Q: What does LDA give for CdZnHgSSe2 [P1] (remark: doubtful: it includes the strain energy of another functional's geometry)?
A: The mixing enthalpy with respect to Cm HgZn2SSe2 and Cm HgCd2SSe2 is 0.667 meV/atom.

Task: estimate the SG4 result for Cd3ZnHg2S2Se4 [P1].
Answer: mixing enthalpy with respect to Cm HgZn2SSe2 and Cm HgCd2SSe2 2.560 meV/atom